{"compound": "RuGeSi(001) slab", "space_group": "P4/nmm, #129", "system": "10.7 Å thick", "method": "vdW-DF2", "remark": "doubtful", "density of states within about 0.2 eV of the Fermi level [states/eV per atom]": 0.332}
{"compound": "ordered Hf0.8Zr0.2S2", "space_group": "P-3m1, #164", "system": "Sn at the Hf position (site 2 of 2), on 1 of 12 sublattice sites", "method": "PET-OMat-S+D3(BJ) (machine-learned potential)", "substitution energy [eV]": 4.01}